Calculated properties

Crystal	Space group	Functional	4d orbital population per Rh atom (occupied states)	Centre of gravity of the occupied Rh 4d states with respect to the Fermi energy [eV]	3d orbital population per Zn atom (occupied states)	Centre of gravity of the occupied Zn 3d states with respect to the Fermi energy [eV]
intermetallic Sr₅Rh₂Zn₅	C2/m	DFT (r2SCAN)	9.0	-1.89	10	-7.29